First-principles data

r2SCAN gives interstitial Si in InAl3P4 (P-43m) (an ordered alloy) (remark: the spin is unsure; a lower state may be missing; the guest may have taken a host atom's site) a number of unpaired spins in charge state +4 of 0.0 and a number of unpaired spins in charge state 0 of 0.0.

r2SCAN+rVV10 predicts that Se on Sb's site in AlSb (F-43m) has a number of unpaired spins in charge state +1 of 0.0, a number of unpaired spins in charge state 0 of 1 and a local magnetic moment on the Se atom in charge state 0, within its PAW sphere of 0.04 μB.